First-principles data

[r2SCAN on r2SCAN+rVV10 geometries] Mo(110) (clean surface), surface Mo atom (bonded to 10 Mo, and to O and Ru of the adsorbate; level with the adsorbate-free surface's top heavy atom; one of 3 alike) beside reacted RuO4 (split into ORu (on Mo) and 3 × O (on Mo)), coverage 0.89 per nm² (remark: other products may be lower): Mo Bader charge (ground state) = 0.35 e, q_Bader(Mo) with the core hole (hole charge included) = -0.12 e, range (max − min) of Mo 3d5/2 shifts over like atoms in the initial-state approximation = 0.21 eV